DFT results

crystal  case  theory  remark  result
bare Ag(111)  ordered monolayer of the carboxylic acid C5H10O2 (R-COOH → RCOO* + ½ H2, R = butyl), 4.63 molecules per nm², 1 per cell  rev-vdW-DF2  not checked against measurements  energy change per molecule on reaction of the gas with the uncoated surface (negative if energy is released) -0.47 eV; grafting energy per unit area from the vapour onto the ungrafted surface (negative = favourable) -2.2 eV/nm²; work function of the bare surface 4.77 eV
bare (101) surface of anatase TiO2  ordered monolayer of the amine C12H27N (R-NH2 → RNH2*, R = dodecyl), packing density 5.17 molecules/nm², 2 per supercell  rev-vdW-DF2  not checked against measurements  energy change per molecule on reaction of the gas with the uncoated surface (negative if energy is released) -2.01 eV; grafting energy per unit area from the vapour onto the ungrafted surface (negative = favourable) -10.4 eV/nm²
(0001)-oriented alpha-quartz SiO2 substrate with 9.7 geminal surface hydroxyls per nm²  ordered monolayer of the aminosilane C15H35NSi (O-H* + R-SiMe2(NMe2) → O-SiMe2R* + HNMe2, R = undecyl), packing density 2.44 molecules/nm², 2 per supercell  optB88-vdW on rev-vdW-DF2 geometries  not checked against measurements  energy change per molecule on reaction of the gas with the uncoated surface (negative if energy is released) -1.60 eV
clean molybdenum (110) surface  ordered monolayer of the phosphonic acid C12H11O3P (R-PO(OH)2 → RPO3H* + ½ H2, R = biphenyl-4-yl), packing density 3.58 molecules/nm², 1 per supercell  r2SCAN+rVV10 on rev-vdW-DF2 geometries  not checked against measurements  energy change per molecule on reaction of the gas with the uncoated surface (negative if energy is released) -3.55 eV; work function of the bare surface 4.76 eV
bare W(110)  ordered monolayer of the phosphonic acid C18H39O3P (R-PO(OH)2 → RPO3* + H2, R = octadecyl), 4.04 molecules per nm², 2 per cell  BEEF-vdW on rev-vdW-DF2 geometries  not checked against measurements  energy change per molecule on reaction of the gas with the uncoated surface (negative if energy is released) -4.09 eV; work function of the bare surface 5.07 eV
clean ruthenium (0001) surface  ordered monolayer of the phosphonic acid C8H19O3P (R-PO(OH)2 → RPO3* + H2, R = octyl), packing density 3.97 molecules/nm², 1 per supercell  r2SCAN+rVV10 on rev-vdW-DF2 geometries  not checked against measurements  energy change per molecule on reaction of the gas with the uncoated surface (negative if energy is released) -2.77 eV; work function of the bare surface 5.17 eV
bare α-Al2O3(0001) slab  ordered monolayer of the carboxylic acid C19H38O2 (R-COOH → RCOO* + H*, R = octadecyl, H* on a surface anion), packing density 3.41 molecules/nm², 2 per supercell  BEEF-vdW on rev-vdW-DF2 geometries  not checked against measurements  energy change per molecule on reaction of the gas with the uncoated surface (negative if energy is released) -3.45 eV
bare Cu(100)  ordered monolayer of the thiol C10H5F17S (R-SH → RS* + ½ H2, R = 1H,1H,2H,2H-perfluorodecyl), 2.25 molecules per nm², 1 per cell  optB88-vdW on rev-vdW-DF2 geometries  not checked against measurements; without the metal adatoms that real thiolates bind  energy change per molecule on reaction of the gas with the uncoated surface (negative if energy is released) -2.44 eV